DFT results

Compound, Space group, Case, Functional, Surface energy [J m-2]
SrAgBiSe3, P21/m, "(10-1) face, Sr-terminated, with Se beneath", r2SCAN+rVV10, 0.6
KTi5Se8, C2/m, "(100) face, Se-terminated, with Ti beneath", DFT (r2SCAN), 0.7
LaAgIn2, Cmcm, "(110) face, La-terminated, with Ag beneath", DFT (r2SCAN), 0.9
CoAs2, Pnnm, "(001) surface, ending in CoAs2 over CoAs2", DFT (r2SCAN), 1.5
Fe2VSi, Fm-3m, "(100) surface, ending in half a plane of Fe over VSi", DFT (r2SCAN), 3.1
MnNbF6, P-1, "(011) face, terminated by half a plane of F, with 2 F and MnNb beneath", r2SCAN+U, 0.3
Hf2NiRuSb2, I-42d, "(110) surface, ending in Hf2NiRuSb2 over Hf2NiRuSb2", DFT (r2SCAN), 1.8
Cu2GaAlTe4, I-42m, "(001) face, terminated by half a plane of Cu, with 2 Te beneath", r2SCAN+rVV10, 0.5
Y2Mo3Si4, P21/c, "(010) surface, ending in YMo over Si", DFT (r2SCAN), 2.1
Ba2IrO4, I41/acd, "(101) face, O-terminated, with BaO and Ir beneath", DFT (r2SCAN), 0.8
Ni5Ge, C2/m, "(11-2) face, Ni5Ge-terminated, with Ni5Ge beneath", DFT (r2SCAN), 1.8
CdAs2, I4122, "(100) surface, ending in half a plane of Cd over As", r2SCAN+rVV10, 0.8